Within CCSD(T)//ωB97X-D3(BJ), gaseous MoOCl(NEtMe) (name: chloro(ethylmethylamido)oxomolybdenum) (remark: not checked against measurements) is found to have an anion vertical detachment energy of 1.42 eV.

gaseous Cr(CO)4(N2) (name: tetracarbonyl(dinitrogen)chromium) was studied in B2GP-PLYP-D3(BJ)//ωB97X-D3(BJ) (remark: not checked against measurements; spin-contaminated), where its anion vertical detachment energy equals 1.52 eV.